DFT results

| crystal | space group | functional | remark | result |
|---|---|---|---|---|
| Sc-Mg-In compound Sc₂MgIn₅ | Pbam, no. 55 | r2SCAN meta-GGA | - | electrons per atom (filled shells, Sc 3d) 2.0; band centre from the Fermi level (filled shells, Sc 3d) -1.64 eV; electrons per atom (filled shells, In 5s) 1.2; band centre from the Fermi level (filled shells, In 5s) -5.79 eV; electrons per atom (filled shells, In 5p) 2.3; band centre from the Fermi level (filled shells, In 5p) -3.23 eV |
| hafnium copper silicide Hf₃CuSi₃ | C2/m, no. 12 | r2SCAN meta-GGA | - | nearest neighbours (Cu–Si) 2.30 Å; nearest neighbours (Si–Si) 2.39 Å; nearest neighbours (Hf–Si) 2.71 Å |
| Mg12AgIn3 | P4/mmm | r2SCAN meta-GGA | - | states at the Fermi level per eV per atom of its element (Ag 4d) 0.031; states at the Fermi level per eV per atom of its element (In 5s) 0.053; states at the Fermi level per eV per atom of its element (In 5p) 0.63 |
| Ba-Pt-Ag compound BaPt₃Ag₂ | P6/mmm, no. 191 | r2SCAN meta-GGA | - | permittivity at 633 nm (ε1) -0.62; permittivity at 633 nm (ε2) 25 |
| CoCmO3 | R-3c | r2SCAN+U | - | volume 10.8 Å³ per atom |
| cesium sodium magnesium oxide CsNaMgO₂ | C2/c, no. 15 | r2SCAN meta-GGA | - | mean electron effective mass 0.36 electron masses |
| LaMgSi2 | I41/amd | r2SCAN meta-GGA | - | unscreened plasma energy of free electrons 3.10 eV; least unscreened plasma energy over polarisations 2.07 eV; lowest plasmon 14.45 eV; sunlight absorbed by an opaque piece 46 %; daylight through a 10 nm film 23 %; width of hyperbolic range 0.00 eV |
| yttrium hafnium phosphide Y₄HfP₅ | I4/mmm, no. 139 | r2SCAN meta-GGA | - | mean Bader charge (Y) 1.82 e; mean Bader charge (Hf) 1.92 e; mean Bader charge (P) -1.84 e |
| LiMoSiO4 | Cmcm | r2SCAN+U | - | mean spins with what they induce (Mo) 3 μB |
| L12 MnZn₃ | - | r2SCAN meta-GGA | - | mean Bader charge (Mn) 0.44 e; mean Bader charge (Zn) -0.15 e |
| Pd-Pt-Sn compound Pd₅PtSn₄ | Immm, no. 71 | r2SCAN meta-GGA | - | electrons per atom (filled shells, Pd 4d) 9.4; band centre from the Fermi level (filled shells, Pd 4d) -3.09 eV; electrons per atom (filled shells, Pt 5d) 9.1; band centre from the Fermi level (filled shells, Pt 5d) -4.05 eV; electrons per atom (filled shells, Sn 5s) 1.4; band centre from the Fermi level (filled shells, Sn 5s) -7.95 eV |
| cesium calcium fluoride Cs₂CaF₄ | I4/mmm, no. 139 | r2SCAN meta-GGA | - | bulk modulus 38 GPa |
| La-Au-Zn compound LaAuZn | Pnma, no. 62 | r2SCAN meta-GGA | metallic, and in good metals electrons carry most of the heat | bulk over shear modulus 3.16; longitudinal sound speed 3.11 km/s; transverse sound speed 1.47 km/s; mean sound speed 1.65 km/s; Debye temperature 173 K; minimum lattice thermal conductivity 0.42 W/(m K) |
| TlMnVSe3 | Cmcm | r2SCAN meta-GGA | - | states at the Fermi level per eV per atom of its element (Tl 6s) 0.024; states at the Fermi level per eV per atom of its element (Tl 6p) 0.024; states at the Fermi level per eV per atom of its element (Mn 3d) 0.18; states at the Fermi level per eV per atom of its element (V 3d) 0.45; states at the Fermi level per eV per atom of its element (Se 4p) 0.20 |
| barium gallium hafnium oxide Ba₃Ga₂HfO₈ | P3̄m1, no. 164 | r2SCAN meta-GGA | - | quadrupole coupling size (Hf) 480 MHz; highest NQR line (Hf) 103 MHz |
| Sr2Ir2Ga | C2/c | r2SCAN meta-GGA | - | quadrupole coupling size (Ga) 36.2 MHz; highest NQR line (Ga) 19.6 MHz |